Simulation summary

compound & space group & case & theory & remark & work function [eV] \\
\hline
La3Rh4Ga2 & C2/m & (010) surface, 4.2 Å film & PBEsol & - & 3.33 \\
ZrAg$_{5}$ (110) surface & P4/mmm, tetragonal & 8.3 Å film & PBEsol & - & 4.12 \\
V$_{5}$Sn (100) surface & Cmmm, orthorhombic & 4.3 Å film & LDA & - & 5.04 \\
Zn$_{2}$In$_{2}$S$_{5}$ & - & neutral vacancy on the In sublattice (4-fold site) in a sheet, 36-atom cell & r2SCAN & doubtful & 6.86 \\
CrGa$_{2}$S$_{4}$ & P$\bar{3}$m1, trigonal & isolated sheet, 1 layer & HSE06 & doubtful & 3.50 \\
BaMg$_{2}$Ge$_{2}$ & - & (100)-oriented film, about 9 Å thick, with Al for the outermost Mg & vdW-DF3-opt2 & - & 3.51 \\
La3Bi2Se & - & (10-10) film, about 12 Å thick (on the ordered crystal's own axes), with As for the outermost Bi & optPBE-vdW & - & 3.33 \\
Co$_{3}$Pt$_{3}$Ni (11$\bar{2}$0) surface & R3m, rhombohedral & 5.3 Å film & PBEsol & - & 4.97 \\
Co$_{2}$GaGe$_{2}$ (0001) surface & P$\bar{3}$m1, trigonal & 18.9 Å film & r2SCAN & - & 4.80 \\
RuRh2 & I4/mmm & (001) surface, 22.7 Å film & MS-PBEl & - & 4.72 \\
CaCuAl & - & (100)-oriented film, about 14 Å thick (on the ordered crystal's own axes) & HSE06 & - & 3.88 \\
NbNiB2 & Pnma & (001) surface, 12.2 Å film & HSE12 & - & 4.61 \\